Simulation summary

| crystal | case | theory | remark | total energy referenced to the bulk P42/mnm rutile phase and isolated HF molecules (T = 0 K) [meV per cation] | ΔE$_{bulk}$ of the parent crystal vs. rutile (P42/mnm) [meV per cation] |
|---|---|---|---|---|---|
| a free-standing (001) film of 6 cation layers cut from anatase (I41/amd) TiO2 | 2×2 cell, with 6 HF taken up on each face per 57 Å² cell | one-shot HSE06 on r2SCAN+rVV10 orbitals and geometries | not checked against measurements; these methods wrongly put other TiO2 phases below rutile | -415.7 | -90.5 |